ordered Ge$_{0.25}$Si$_{0.75}$ (P2/m) by r2SCAN -> frequency of the lowest Γ-point optical mode (negative values denote imaginary frequencies) 84.39 cm-1